crystal  space group  case  functional  remark  result
ordered Si$_{0.5}$Sn$_{0.5}$  P$\bar{3}$m1, no. 164  (10$\bar{1}$0) facet, 3.7 Å slab, dangling bonds saturated with H  SevenNet-l3i5 (machine-learned potential)  -  E$_{surf}$ with the bulk solid and H$_2$ molecules as reference states 0.385 J/m²
Ca$_2$Pd$_2$Cu  Immm, no. 71  -  HISS  -  mean density of states in a window of roughly ±0.2 eV centred on E$_F$ 0.251 states/eV per atom
ordered W$_{0.5}$Mo$_{0.5}$SeTe  Pmm2, no. 25  neutral tellurium vacancy (next to 3 Mo), 24-atom simulation cell, with respect to the elemental phases  SOGGA  doubtful: it includes the strain energy of another functional's geometry  ΔE$_f$ 3.07 eV
Li$_3$Zn$_5$Ag$_6$  Amm2, no. 38  -  vdW-DF3-opt1  -  mean density of states in a window of roughly ±0.4 eV centred on E$_F$ 0.289 states/eV per atom
IrRhP4  Pc  -  DFT-HSE06  -  mean Rh–neighbor distance (6 nearest neighbors) 2.354 Å; mean Ir–neighbor distance (6 nearest neighbors) 2.358 Å
beta-CoSO$_4$  -  substitutional phosphorus on the oxygen site (3-fold site), 1/32 substitution  DFT-r2SCAN  not the ground state  total spin moment per cell 21 Bohr magnetons; highest spin magnetic moment among all atomic sites 2.650 Bohr magnetons
Zr$_3$O  P$\bar{3}$1c, no. 163  -  DFT-PBEsol  -  calculated E$_{gap}$ 0.00 eV
Pb$_4$SnTe$_5$  I4/mmm, no. 139  (1 0 0) facet, 9.1-Å-thick slab  DFT-HSE06  -  E$_{vac}$ − E$_{CBM}$ 3.70 eV
Ag$_2$SiSeTe$_2$  Cmc2$_1$, no. 36  -  DFT-HSE06  -  mean atomic volume 28.6 Å3/atom
CsClF$_6$  R$\bar{3}$m, no. 166  (11$\bar{2}$0) facet, 14.3-Å-thick slab  DFT-PBEsol  -  E$_{vac}$ − E$_{CBM}$ 4.82 eV
TiTaNb$_2$N$_4$  P4mm, no. 99  -  DFT (LDA)  -  mean density of states in a window of roughly ±0.4 eV centred on E$_F$ 0.437 states/eV per atom
Ni$_3$P  -  slab cut parallel to the (001) plane, ~10 Å thick, outermost Ni replaced by Cu  HISS  -  calculated E$_{gap}$ 0.00 eV
TaMoS3Se  P-3m1  neutral Se vacancy, 36-atom cell  r2SCAN+rVV10  -  mean radial displacement of the defect's first coordination shell (positive outward) 0.178 Å; greatest distance moved by any host atom 0.487 Å
Zn$_2$InAl$_2$  -  slab cut parallel to the (100) plane, ≈10-Å-thick layer with the outermost In substituted by Mg, indices in the ordered crystal's lattice basis  DFT-r2SCAN  -  work function Φ 4.40 eV
IrNiCu2  P4mm  (110) surface, 9.2 Å film  DFT-HSE06  -  calculated E$_{gap}$ 0.00 eV
ordered Hf$_{1.5}$Zr$_{1.5}$C$_2$N  P$\bar{3}$m1, no. 164  substitutional oxygen on the nitrogen site, 1/6 substitution  DFT-PBEsol  -  mean density of states in a window of roughly ±0.4 eV centred on E$_F$ 0.200 states/eV per atom